Computed values

According to DFT-PBEsol, AuCu$_2$Ag (P4/mmm, no. 123) (remark: doubtful: the cell and its end members may not have kept one structure) has a ΔE$_{mix}$ vs. Pm$\bar{3}$m AuCu$_3$ and Pm$\bar{3}$m AuAg$_3$ of 49.42 meV per atom.